Cd substituting for Ga (site 1 of 4) in Ga6P5Sb (Cm) (1 in 18) was studied in GGA-PBEsol, where its substitution energy equals 1.02 eV.
Within BLYP, the Ca₂WO₅ (0 0 1) surface (C2) (21.5 Å thick) is found to have an ionization potential of 4.86 eV.
Na replacing Au (next to 10 Au and 2 Sn) in ζ′-Au₅Sn (1/20 substitution) was studied in HSE06 hybrid DFT, where its density of states within about 0.4 eV of the Fermi energy equals 0.226 states/eV per atom.
Within DD-r2SCANH, Be replacing Cu (site 1 of 5) in Cu₂WO₄ (P1̄) (1/8 substitution) (remark: doubtful: the result may have an error that comes from the set-up or the analysis) is found to have a maximum atom-resolved spin moment of 0.405 μ_B.
Within r2SCAN+D3(BJ)-ATM, the monoclinic RhBi₂ (0 0 1) surface (12.3 Å thick) is found to have a density of states within about 0.2 eV of the Fermi energy of 0.482 states/eV per atom.
Within r2SCAN meta-GGA, the (110) surface of Cd2OTe (I-42d) (4.1 Å film) is found to have a surface energy per unit area of 0.28 J/m^2.
Within r2SCAN meta-GGA, a neutral vacancy on the N sublattice (next to 2 Al, 2 Ga and 2 Sc) in Sc₂Ga₃AlN₆ (P2/m) (simulation box of 24 atoms) is found to have an average outward movement of the atoms coordinating the defect site of 0.019 angstrom and a maximum host-atom displacement Δr_max of 0.265 angstrom.
ScIn₂AlN₄ (I4̄) was studied in MS0 (remark: doubtful), where its hole eff. mass (directional harmonic avg.) equals 3.754 m_e.
The (001) surface of NiPt (I41/amd) (9.5 Å film) was studied in r2SCAN meta-GGA, where its density of states within about 0.2 eV of the Fermi energy equals 1.077 states/eV per atom, its spin polarization near EF equals -76.35 % and its maximum atom-resolved spin moment equals 1.032 μ_B.
Within DFT-LDA, the (101) surface of BaFe2Si2 (I4/mmm) (15.2 Å film) (remark: doubtful) is found to have a WF of 3.49 eV.
Within GGA-PBEsol, the Mg₂Nb₂O₇ (1 1 0) surface (C2/m) (10.4 Å thick) is found to have an ionization potential of 7.15 eV.
S replacing Se in Y₂Ga₂Se (R3̄m) (1/7 substitution) was studied in r2SCAN+SOC (remark: doubtful: it includes the strain energy of another functional's geometry), where its substitution energy equals -0.29 eV.
Fe₂Pd₃Au (P4/mmm) was studied in DFT-LDA, where its net magnetic moment μ equals 1.15 μ_B/atom.
the PtNi₅ (1 0 1) surface (P4/mmm) (12.5 Å thick) was studied in GGA-PBEsol, where its density of states within about 0.2 eV of the Fermi energy equals 1.663 states/eV per atom, its spin polarization near EF equals -73.93 % and its maximum atom-resolved spin moment equals 0.827 μ_B.
Within SevenNet-0 (machine-learned potential), Fe₅Ni (P1̄) is found to have a GH of 50.94 GPa, a Young's modulus E in the Hill approximation of 136.3 GPa, a Hill-averaged Poisson ratio of 0.338, a longitudinal wave speed cL in a polycrystal of 5.094 km/s, a polycrystalline transverse sound velocity of 2.521 km/s and a Debye temperature from elastic constants of 371.4 K.
Within GGA-PBEsol, neutral antisite Ni on the Cu sublattice in Co₃Ni₃Cu (P6₃/m) (supercell size: 28 atoms, reference: pure elements) is found to have a defect formation enthalpy ΔHf of -0.42 eV.